Computed values

An O atom (bonded to 1 In, 1 Ga and 2 Zn at 1.87 to 2.17 Å) in a-InGaZnO (In:Ga:Zn = 1:1:2) (defect-free, quenched sample 4) was studied in r2SCAN with semicore states (remark: such values missed their lab check; a learned potential made the glass), where its quadrupole coupling C_Q of ¹⁷O equals 2.38 MHz.
An O atom (bonded to 2 In and 2 Zn at 1.94 to 2.36 Å) in low-density a-InGaZnO4 (ρ = 5.53 g/cm³) (defect-free, quenched sample 8) was studied in LAK on r2SCAN geometries (remark: such values missed their lab check; a learned potential made the glass), where its quadrupole coupling C_Q of ¹⁷O equals 1.10 MHz.
Within r²SCAN, an O atom (bonded to 2 In and 1 Zn; 2.94 Å from the defect) at interstitial H (charge -1; as a hydroxyl; nearest metals In at 2.4 Å, In at 2.5 Å, Ga at 2.9 Å, Ga at 2.9 Å and In at 3.1 Å) in a-InGaZnO (In:Ga:Zn = 4:2:3) (remark: such values missed their lab check; a learned potential made the glass; it may ionize in a larger cell; metals trap two of the electrons, and in HSE06 such forms are almost never as stable as charge +1; includes a lasting rearrangement of the glass) is found to have a quadrupole coupling C_Q of ¹⁷O of 5.05 MHz and a field-gradient asymmetry η of 0.42.
An O atom (bonded to 1 In and 2 Ga; 2.94 Å from the defect) at an O vacancy (charge +2; the missing O was bonded to 3 Ga; nearest metals Ga at 1.8 Å, Ga at 2.1 Å, Ga at 2.3 Å, In at 2.8 Å and Ga at 3.3 Å) in a-InGaZnO (In:Ga:Zn = 1:4:1) was studied in r²SCAN (remark: such values missed their lab check; a learned potential made the glass; includes a lasting rearrangement of the glass), where its quadrupole coupling C_Q of ¹⁷O equals 5.93 MHz and its field-gradient asymmetry η equals 0.31.
An O atom (bonded to 4 Zn; 3.67 Å from the defect) at interstitial H (charge -1; as a hydroxyl; nearest metals In at 2.4 Å, Zn at 2.5 Å, Zn at 2.6 Å, Zn at 2.8 Å and Zn at 2.9 Å) in amorphous In-Zn oxide (In:Zn = 1:3) was studied in r²SCAN (remark: such values missed their lab check; a learned potential made the glass; it may ionize in a larger cell; metals trap two of the electrons, and in HSE06 such forms are almost never as stable as charge +1; includes a lasting rearrangement of the glass), where its quadrupole coupling C_Q of ¹⁷O equals -1.70 MHz and its field-gradient asymmetry η equals 0.19.
An O atom (bonded to 3 Ga at 1.86 to 2.04 Å) in a-InGaZnO (In:Ga:Zn = 1:3:2) (defect-free, quenched sample 7) was studied in r2SCAN with semicore states (remark: such values missed their lab check; a learned potential made the glass), where its quadrupole coupling C_Q of ¹⁷O equals 6.34 MHz.
An O atom (neighbours Ga at 1.82 Å (which has 4 O), Zn at 1.99 Å (4 O), In at 2.09 Å (5 O); 2.85 Å from the defect) at an O vacancy (charge +2; the missing O was bonded to 2 In and 1 Ga; nearest metals In at 2.2 Å, Ga at 2.9 Å, Zn at 3.2 Å, In at 3.4 Å and Ga at 3.8 Å) in a-InGaZnO (In:Ga:Zn = 2:1:1) was studied in r²SCAN (remark: such values missed their lab check; a learned potential made the glass), where its quadrupole coupling C_Q of ¹⁷O equals 5.74 MHz and its field-gradient asymmetry η equals 0.22.
An O atom (bonded to 4 Zn; 2.53 Å from the defect) at an O vacancy holding one H (charge -1; as H on metal; the missing O was bonded to 4 Zn; nearest metals Zn at 1.5 Å, Zn at 1.7 Å, In at 2.1 Å, Zn at 2.7 Å and Zn at 3.3 Å) in a-InGaZnO (In:Ga:Zn = 1:1:4) was studied in LAK on r2SCAN geometries (remark: such values missed their lab check; a learned potential made the glass; it may ionize in a larger cell; metals trap two of the electrons, and in HSE06 such forms are almost never as stable as charge +1), where its quadrupole coupling C_Q of ¹⁷O equals -1.18 MHz.
Within r²SCAN, an O atom (bonded to 3 Ga; 3.69 Å from the defect) at an O vacancy holding one H (charge +1; as H on metal; the missing O was bonded to 3 Ga; nearest metals Ga at 1.8 Å, Ga at 2.0 Å, Ga at 2.3 Å, Ga at 3.1 Å and Ga at 3.2 Å) in a-Ga2O3 (remark: such values missed their lab check; a learned potential made the glass) is found to have a quadrupole coupling C_Q of ¹⁷O of 5.32 MHz and a field-gradient asymmetry η of 0.34.
An O atom (bonded to 2 In and 1 Ga at 1.90 to 2.09 Å) in a-InGaZnO (In:Ga:Zn = 3:1:2) (defect-free, quenched sample 6) was studied in r2SCAN with semicore states (remark: such values missed their lab check; a learned potential made the glass), where its quadrupole coupling C_Q of ¹⁷O equals 4.07 MHz.
An O atom (bonded to 4 In; 2.61 Å from the defect) at an O vacancy holding two H (charge 0; as two H on metals; the missing O was bonded to 3 In; nearest metals In at 2.0 Å, In at 2.4 Å, In at 2.5 Å, In at 2.6 Å and In at 3.1 Å) in amorphous In-Ga-Zn oxide (In:Ga:Zn = 5:1:6) was studied in LAK on r2SCAN geometries (remark: such values missed their lab check; a learned potential made the glass; includes a lasting rearrangement of the glass), where its quadrupole coupling C_Q of ¹⁷O equals 2.48 MHz.
An O atom (bonded to 2 In and 1 Ga at 1.79 to 2.21 Å) in a-InGaZnO (In:Ga:Zn = 2:2:1) (defect-free, quenched sample 5) was studied in r²SCAN (remark: such values missed their lab check; a learned potential made the glass), where its quadrupole coupling C_Q of ¹⁷O equals 4.03 MHz and its field-gradient asymmetry η equals 0.71.